Formula & Space group & Case & Theory & Result \\
\hline
tetragonal K$_{2}$IF & P4/mmm, no. 123 & - & GGA-PBE & theoretical band gap 3.99 eV \\
rhombohedral Pb$_{3}$CdSe$_{4}$ & R-3m, no. 166 & - & GGA-PBEsol & elastic constant C13 45.78 GPa; elastic constant C33 80.57 GPa; elastic constant C44 32.30 GPa; Poisson's ratio (Hill average) 0.317; longitudinal speed of sound in a polycrystal 3.329 km/s; transverse speed of sound in a polycrystal 1.723 km/s \\
211 MAX phase Nb$_{2}$AlC & - & +3.6% [0001] uniaxial strain & PET-OMAD-S (machine-learned potential) & volume 14.6 Å³/atom \\
rhombohedral InAlO$_{3}$ & R3m, no. 160 & -1.2% (0001) biaxial strain & MACE-MPA-0 (machine-learned potential) & energy relative to the unstrained cell 3.432 meV/atom; mean in-plane stress, positive in tension -4.159 GPa \\
tetragonal CaZn$_{2}$O$_{3}$ & I4/mmm, no. 139 & - & rigid-ion Morse (force field) & bulk modulus 140 GPa \\
trigonal GaAlP$_{2}$ & P3m1, no. 156 & -2% [0001] uniaxial strain & PBEsol on HSE06 bands + SOC & electron mobility at 300 K (mean over directions) 196.7 cm²/(V s); electron mobility at 300 K (along the stress) 87.20 cm²/(V s); electron mobility at 300 K (across the stress, on average) 251.4 cm²/(V s); hole mobility at 300 K (mean over directions) 148.4 cm²/(V s); hole mobility at 300 K (along the stress) 172.1 cm²/(V s); hole mobility at 300 K (across the stress, on average) 136.7 cm²/(V s) \\
tetragonal TiH$_{2}$ & I4/mmm, no. 139 & with the lattice vectors of HfH$_{2}$ & WC & density of states within about 0.2 eV of the Fermi level 0.336 states/eV per atom; mean Fermi velocity 2.688 10⁵ m/s \\
cubic Ga$_{3}$InN & Pm-3m, no. 221 & - & r²SCAN & density of states within about 0.2 eV of the Fermi level 0.458 states/eV per atom; Drude plasma energy (mean over directions) 5.939 eV; resistivity times mean free path, ρλ (mean over directions) 10.16 10⁻¹⁶ Ω m² \\